Calculated properties

DFT (PBEsol) gives CsZnInCl6 (space group P312) an energy of formation of -1.40 eV/atom.
hybrid DFT (HSE06) gives calcium on the mercury site (Ca_Hg) in stannite Cu2HgGeS4 (space group I-42m) (1 out of 4) a calculated widest gap near the Fermi level of 1.196 eV and a calculated gap between filled and empty levels of 1.196 eV. In experiments on undoped Cu2HgGeS4 (high-temperature orthorhombic, Pmn21), the band gap is 1.6 eV.
hybrid DFT (HSE06) predicts that silver on the rhodium site (Ag_Rh) (site 4 of 5) in Rh5Co7 (space group P3m1) (20% Ag doping) has a largest spin moment on one atom of 2.299 μB.
SOGGA gives a (010) slab of ordered Rb0.5K0.5N2 (space group C2/m) (6.7 Å thick film) (remark: doubtful: it includes the strain energy of another functional's geometry) a surface energy of 0.24 J/m2.
CAM-B3LYP predicts that N substituting for O in H2MnOCl2 (space group Pnma) (1 in 8) has a calculated widest gap near the Fermi level of 5.543 eV, a calculated gap between filled and empty levels of 5.543 eV, a net spin moment of the cell of 39 μB and a largest spin moment on one atom of 4.402 μB.
hybrid DFT (HSE06) predicts that a neutral barium-site vacancy (V_Ba) in BaZrP2 (space group R-3m) (28-atom host supercell) has a density of states within about 0.4 eV of the Fermi level of 0.286 states/eV per atom.
hybrid DFT (HSE06) predicts that In substituting for Ge (site 2 of 2) in SnGeTe2 (space group Pm) (1 in 8) has a calculated widest gap near the Fermi level of 0.355 eV and a calculated gap between filled and empty levels of 0.000 eV.
DFT (r2SCAN) predicts that a neutral Zr vacancy (8-fold site) in Ni2Zr3Ge4 (space group C2/m) (27-atom cell) has a mean outward shift of the defect site's first shell of neighbours of -0.123 Å and a largest shift of a host atom of 0.203 Å.
DFT (r2SCAN) predicts that VH4O2I2 (space group C2/m) has a largest spin moment on one atom of 2.576 μB.
HISS gives a (010) slab of Ba2AgIn2 (space group C2/m) (7.8 Å thick film) a calculated band gap of 0.00 eV.
DFT (r2SCAN) gives neutral hydrogen in an interstitial position (H_i) in Mg3Sc4Ru (space group P4/mmm) (32-atom host supercell) a density of states within about 0.4 eV of the Fermi level of 0.716 states/eV per atom.
HSE12 predicts that a (110) slab of HgZn2S3 (space group Cmc2_1) (7.6 Å thick film) has a calculated smallest direct gap of 3.156 eV.
rev-vdW-DF2 predicts that YCuSb2 (space group P4/nmm) has a density of states within about 0.2 eV of the Fermi level of 0.303 states/eV per atom.
hybrid DFT (HSE06) predicts that the neutral selenium self-interstitial (Se_i) in TaW3SSe7 (space group Pm) (24-atom host supercell) (remark: doubtful: the cells may differ in a second way, such as a distortion that only some of them made, so their differences needn't come from the stated change) has a density of states within about 0.4 eV of the Fermi level of 0.168 states/eV per atom.
PET-OMat-S (machine-learned potential) gives Rb3NbSeSTe2 (space group Cm) a volume of 41.3 Å³/atom.
hybrid DFT (HSE06) predicts that Cd substituting for Lu in fergusonite LuNbO4 (space group C2/c) (1 in 4) (remark: doubtful: the cell isn't fully relaxed) has a calculated widest gap near the Fermi level of 4.278 eV, a calculated gap between filled and empty levels of 0.469 eV, a net spin moment of the cell of 1 μB and a largest spin moment on one atom of 0.243 μB.
PET-OMAD-S (machine-learned potential) predicts that Y2VIr2Rh (space group C2/m) has a transverse speed of sound in a polycrystal of 2.355 km/s and an elastic Debye temperature of 304.1 K.
TASK predicts that Rb2AsSnH (space group P21/m) has a calculated band gap of 1.67 eV.
DFT (PBEsol) predicts that neutral hydrogen in an interstitial position (H_i) in Ta2V2CN3 (space group P3m1) (32-atom host supercell) has a density of states within about 0.4 eV of the Fermi level of 0.600 states/eV per atom.
DFT (r2SCAN) predicts that V12NiSi3 (space group Pmmm) has a density of states within about 0.4 eV of the Fermi level of 1.118 states/eV per atom.
DFT (r2SCAN) predicts that a (0001) slab of Ba3IrC3N3 (space group P6_3/m) (11.4 Å thick film) has a surface energy of 0.60 J/m2.
DFT-LDA predicts that Ir4Ni5 (space group I4/mmm) has a density of states within about 0.2 eV of the Fermi level of 1.595 states/eV per atom.
DFT (PBEsol) gives the neutral phosphorus self-interstitial (P_i) in K2NaInP2 (space group C2/c) (24-atom host supercell) (remark: doubtful) a net spin moment of the cell of 0.333 μB and a largest spin moment on one atom of 0.054 μB.
HSEsol gives a (001) slab of AuSn (space group Pnma) (11.1 Å thick film) a work function of 4.28 eV.